Calculated properties

gas-phase fragmentation of the PdI2⁻ anion to PdI⁻ and atomic iodine / ωB97M-V//ωB97X-D3(BJ) (remark: not checked against measurements) / dissociation energy (T = 0 K) 3.21 eV
gas-phase dissociation AsH2(SMe)⁻ → AsH(SMe)⁻ + H / ωB97M-V//ωB97X-D3(BJ) (remark: not checked against measurements) / dissociation energy (T = 0 K) 1.56 eV
dissociation of isolated AlCl⁻ to the Al⁻ + Cl limit / ωB97M-V//ωB97X-D3(BJ) (remark: not checked against measurements; more diffuse functions might bind the anion more) / dissociation energy (T = 0 K) 4.99 eV
the gas-phase dissociation GeMe3(NCO)⁺ → GeMe3⁺ + NCO / ωB97M-V//ωB97X-D3(BJ) (remark: not checked against measurements) / dissociation energy (T = 0 K) 1.27 eV
gas-phase dissociation iPr-fmd⁺ (rearranged) → (CH3)2CHNCHN + iPr⁺, parent molecule: the neutral radical of the N,N'-diisopropylformamidinato ligand / ωB97M-V//ωB97X-D3(BJ) (remark: not checked against measurements) / dissociation energy (T = 0 K) 4.87 eV
the gas-phase dissociation TiCpF3⁻ → TiF3⁻ + Cp / ωB97M-V//ωB97X-D3(BJ) (remark: not checked against measurements) / dissociation energy (T = 0 K) 3.30 eV
the gas-phase dissociation MoCl5(SMe)⁻ → MoCl4(SMe) + Cl⁻ / ωB97M-V//ωB97X-D3(BJ) (remark: not checked against measurements) / dissociation energy (T = 0 K) 2.02 eV
formation of the Re(OH)⁻ product ion from gas-phase Re(OH)2⁻ by OH loss / ωB97M-V//ωB97X-D3(BJ) (remark: not checked against measurements; includes a large, rough spin-orbit shift) / dissociation energy (T = 0 K) 4.74 eV
gas-phase dissociation Hhfac⁺ → CF3C(OH)CC(O)CF3 + H⁺, parent molecule: hexafluoroacetylacetone (enol) / ωB97M-V//ωB97X-D3(BJ) (remark: not checked against measurements) / dissociation energy (T = 0 K) 8.39 eV
gas-phase fragmentation reaction [P(NH2)2]⁺ → [NH2]⁺ + P(NH2) / ωB97M-V//ωB97X-D3(BJ) (remark: not checked against measurements; a ground state's spin is unsure) / dissociation energy (T = 0 K) 8.58 eV
the gas-phase dissociation ReO3(OH)⁻ → ReO3 + OH⁻ / ωB97M-V//ωB97X-D3(BJ) (remark: not checked against measurements) / dissociation energy (T = 0 K) 4.51 eV
ClCN⁻(g) → CN(g) + Cl⁻(g), parent molecule: cyanogen chloride / ωB97M-V//ωB97X-D3(BJ) (remark: not checked against measurements) / dissociation energy (T = 0 K) 2.00 eV
the gas-phase dissociation AlH3(OH2)⁺ → AlH3 + H2O⁺ / ωB97M-V//ωB97X-D3(BJ) (remark: not checked against measurements) / dissociation energy (T = 0 K) 4.19 eV
the gas-phase dissociation SnCl3(NEt2)⁻ → SnCl2(NEt2) + Cl⁻ / ωB97M-V//ωB97X-D3(BJ) (remark: not checked against measurements) / dissociation energy (T = 0 K) 1.64 eV
gas-phase dissociation HfCpF2⁻ → HfF2⁻ + Cp / ωB97M-V//ωB97X-D3(BJ) (remark: not checked against measurements) / dissociation energy (T = 0 K) 3.92 eV
reaction WOCl4(OH2)⁺(g) → WCl4(OH2)⁺(g) + O(g) / ωB97M-V//ωB97X-D3(BJ) (remark: not checked against measurements) / dissociation energy (T = 0 K) 3.59 eV
dissociation of W(CO)2(NO)⁺ into W(CO)(NO)⁺ and CO in the gas phase / ωB97M-V//ωB97X-D3(BJ) (remark: not checked against measurements; a ground state's spin is unsure; spin-contaminated) / dissociation energy (T = 0 K) 2.25 eV
gas-phase dissociation PHEt⁻ → PH⁻ + C2H5 / ωB97M-V//ωB97X-D3(BJ) (remark: not checked against measurements) / dissociation energy (T = 0 K) 2.76 eV
gas-phase dissociation PCl2(NEt2)⁺ → PCl2 + NEt2⁺ (rearranged) / ωB97M-V//ωB97X-D3(BJ) (remark: not checked against measurements; the ion is at best metastable) / dissociation energy (T = 0 K) -0.23 eV
gas-phase dissociation Ti(MeCp)Br3⁻ → Ti(MeCp)Br2⁻ + Br / ωB97M-V//ωB97X-D3(BJ) (remark: not checked against measurements; far from the other functionals) / dissociation energy (T = 0 K) 3.54 eV
the gas-phase dissociation FeH(CO)3⁻ → FeH(CO)2⁻ + CO / ωB97M-V//ωB97X-D3(BJ) (remark: not checked against measurements; the double hybrid and the other functionals disagree; a ground state's spin is unsure; spin-contaminated) / dissociation energy (T = 0 K) 1.35 eV
gas-phase unimolecular decomposition of the BH(OH2) cation to B(OH2) + H⁺ / ωB97M-V//ωB97X-D3(BJ) (remark: not checked against measurements) / dissociation energy (T = 0 K) 10.41 eV
COF2⁻(g) → CF2(g) + O⁻(g) / ωB97M-V//ωB97X-D3(BJ) (remark: not checked against measurements) / dissociation energy (T = 0 K) 5.28 eV
the gas-phase dissociation NiCpF⁺ → NiCp + F⁺ / ωB97M-V//ωB97X-D3(BJ) (remark: not checked against measurements; spin-contaminated) / dissociation energy (T = 0 K) 13.80 eV
gas-phase dissociation InMe(OSiH3)⁻ → InMe + SiH3O⁻ / ωB97M-V//ωB97X-D3(BJ) (remark: not checked against measurements) / dissociation energy (T = 0 K) 1.60 eV
PH2Br⁻(g) → PHBr(g) + H⁻(g) / ωB97M-V//ωB97X-D3(BJ) (remark: not checked against measurements) / dissociation energy (T = 0 K) 3.42 eV
gas-phase unimolecular decomposition of the Si(O)H(OH) cation to SiH(OH) + O⁺ / ωB97M-V//ωB97X-D3(BJ) (remark: not checked against measurements) / dissociation energy (T = 0 K) 9.55 eV
gas-phase dissociation GaMe2(vinyl)⁺ → GaMe(vinyl)⁺ + CH3 / ωB97M-V//ωB97X-D3(BJ) (remark: not checked against measurements) / dissociation energy (T = 0 K) 0.56 eV
gas-phase dissociation As(SiH3)2⁺ (rearranged) → As(SiH3) + SiH3⁺ / ωB97M-V//ωB97X-D3(BJ) (remark: not checked against measurements) / dissociation energy (T = 0 K) 2.77 eV
GeOCl⁻(g) → GeCl(g) + O⁻(g) / ωB97M-V//ωB97X-D3(BJ) (remark: not checked against measurements) / dissociation energy (T = 0 K) 5.99 eV
the gas-phase dissociation GaClI2⁺ → GaI2⁺ + Cl / ωB97M-V//ωB97X-D3(BJ) (remark: not checked against measurements) / dissociation energy (T = 0 K) 1.77 eV
the gas-phase dissociation Ni(CO)3(PF3)⁻ → Ni(CO)2(PF3)⁻ + CO / ωB97M-V//ωB97X-D3(BJ) (remark: not checked against measurements) / dissociation energy (T = 0 K) 0.07 eV